rev-vdW-DF2 run on surface reaction Ru(PF3)4_ads → Ru(PF3)3_ads + PF3_ads over Ru(0001) (remark: this method puts whole depositions too far uphill) finished: reaction energy for separately adsorbed reactants and products = -1.27 eV
HSE06-D3(BJ)//r2SCAN+rVV10 run on amorphous SiO2 surface with an OH density of 4.1 nm⁻², reaction O-H* + Ru(cymene)(chd) → O-Ru(chd)(cymene·H)* (Ru(cymene)(chd) = (1,3-cyclohexadiene)(p-cymene)ruthenium) at a full inhibitor layer of bis(dimethylamino)dimethylsilane (bound by SiMe2(NMe2)2 + H* → SiC4H12N* + C2H7N; 2.1 per nm²), supercell area of 1.45 nm² (remark: not checked against measurements; one patch of a glass that a learned potential made; the slab has a lower form) finished: E(adsorbed products) − E(separated reactants) = 1.19 eV